MoWNbS6 [P3m1] by r²SCAN+rVV10 => volume 18 Å³/atom
Ta4Se3S5 [Cm], Cm configuration, 50% heteroatomic pairs by r²SCAN+D3(BJ) => volume 21 Å³/atom